DFT results

## GaN(10-10) (clean surface), surface Ga atom (bonded to 3 N, and to F of the adsorbate; 0.1 Å below the adsorbate-free surface's top heavy atom) beside intact adsorbed XeF2, adsorbate coverage of 1.01 per nm²
r2SCAN+rVV10 results
remark: at best metastable, as a reacted form is lower
shortest Ga–N bond length: 1.83 angstrom
maximum Ga–N bond length: 1.94 angstrom
Ga–F bond length to the adsorbate: 1.95 angstrom